{"compound": "wurtzite GaN", "system": "Ga on the N site, charge +3, spin 1/2, about Cs symmetry, nucleus: Ga with 3 N at 1.88 to 1.93 Å and 1 Ga at 2.38 Å, 2.38 Å from the atom with the most spin", "method": "DD-PBE0 on HSE06 geometries", "remark": "this charge is never the stable one; the isotropic part lacks core polarization", "isotropic ⁶⁹Ga hyperfine coupling a [MHz]": 105, "axial ⁶⁹Ga hyperfine coupling b (A∥ = a + 2b) [MHz]": 44.6}